Calculated properties

Ag3PS4 (space group Pmn21) by DFT (r2SCAN) => density 4.66 g/cm³, energy above competing phases -21 meV/atom, cohesive energy 3.24 eV/atom
Cs3PO4 (space group Pnma) by DFT (r2SCAN) => density 4.63 g/cm³, energy above competing phases -178 meV/atom, cohesive energy 4.45 eV/atom
GeRhTe4 (space group C2/m) by r2SCAN+rVV10 => density 7.43 g/cm³, energy above competing phases 32 meV/atom, cohesive energy 3.56 eV/atom, states at Fermi level 0.44 per eV per atom
AsSb3Te6 (space group Cm) by r2SCAN+D4 => density 6.26 g/cm³, energy above competing phases 8 meV/atom
Ag2Se4SiZn (space group I-4) by DFT (r2SCAN) => density 5.38 g/cm³, energy above competing phases 6 meV/atom, cohesive energy 3.22 eV/atom
N6TaTi5 (space group C2/m) by DFT (r2SCAN) => density 7.20 g/cm³, energy above competing phases 39 meV/atom, cohesive energy 6.82 eV/atom, states at Fermi level 0.43 per eV per atom
Y16Mo15O48Te (space group P-1) by r2SCAN+U => density 6.23 g/cm³, energy above competing phases 61 meV/atom
Pb15SbSe16 (space group Im-3m) by r2SCAN+rVV10 => density 8.11 g/cm³, energy above competing phases 27 meV/atom, cohesive energy 3.51 eV/atom, states at Fermi level 0.19 per eV per atom
LaY (space group R3m) by DFT (r2SCAN) => density 5.29 g/cm³, cohesive energy 4.02 eV/atom, states at Fermi level 0.90 per eV per atom
TcCo2In8 (space group Cmmm) by DFT (r2SCAN) => density 7.83 g/cm³, energy above competing phases 69 meV/atom, cohesive energy 3.16 eV/atom, states at Fermi level 0.34 per eV per atom
Ba8N8O16Ta7Tc (space group P4mm) by DFT (r2SCAN) => density 8.30 g/cm³, energy above competing phases 71 meV/atom, cohesive energy 6.55 eV/atom
Rb2SiAs2 (space group Ibam) by r2SCAN+rVV10 => density 3.66 g/cm³, energy above competing phases -94 meV/atom, cohesive energy 3.10 eV/atom
CaO10V4 (space group P-1) by r2SCAN+U => density 3.60 g/cm³, energy above competing phases 11 meV/atom
La3SmFe4O12 (space group Pm) by r2SCAN+U => density 6.74 g/cm³, energy above competing phases 5 meV/atom
NiSi2Tb3 (space group Pnma) by DFT (r2SCAN) => density 7.46 g/cm³, energy above competing phases -33 meV/atom, states at Fermi level 0.39 per eV per atom
Li2NiSi (space group P63/mmc) by DFT (r2SCAN) => density 2.98 g/cm³, energy above competing phases 126 meV/atom, cohesive energy 3.38 eV/atom, states at Fermi level 0.55 per eV per atom
GaHSiSr (space group P3m1) by r2SCAN+rVV10 => density 4.19 g/cm³, energy above competing phases -21 meV/atom, cohesive energy 3.56 eV/atom
Ni4Ga3Si (space group R3) by DFT (r2SCAN) => density 8.22 g/cm³, energy above competing phases 36 meV/atom, cohesive energy 4.40 eV/atom, states at Fermi level 0.24 per eV per atom
FeGa8Si7O28 (space group P1) by DFT (r2SCAN) => density 4.27 g/cm³, energy above competing phases 59 meV/atom, cohesive energy 5.60 eV/atom
CaO12Sr3Ti4 (space group Pm) by hybrid DFT (HSE06) => density 4.87 g/cm³, energy above competing phases 9 meV/atom
tetragonal Mn2Sb (space group P4/nmm) by DFT (r2SCAN) => density 6.77 g/cm³, energy above competing phases -1 meV/atom, cohesive energy 3.16 eV/atom, states at Fermi level 0.51 per eV per atom; vs measured: density = 7 g/cm³ (tetragonal, 298 K)
β-O2Pt, spin polarization neglected by r2SCAN+U+rVV10 => density 11.84 g/cm³; vs measured: O2Pt (phase not stated): density = 10.2 g/cm³ (298 K)
Sr4NiZn3 (space group Pmm2) by r2SCAN+rVV10 => density 4.29 g/cm³, energy above competing phases 39 meV/atom, cohesive energy 2.34 eV/atom, states at Fermi level 0.65 per eV per atom
Al3VZr2 (space group R-3m) by DFT (PBEsol) => density 5.02 g/cm³, energy above competing phases 27 meV/atom, states at Fermi level 0.41 per eV per atom